DFT results

formula  symmetry  system  functional  remark  energy difference ΔE with respect to the P2/m ordered configuration [meV atom⁻¹]
La₄PtSeS₂  #74  Imma ordering, 62% unlike pairs  r²SCAN+SOC  doubtful: it includes the strain energy of another functional's geometry  7.194
PbSn2HgSe4  Imma  Imma order with 62% unlike pairs  DFT-LDA  doubtful: it includes the strain energy of another functional's geometry  0.746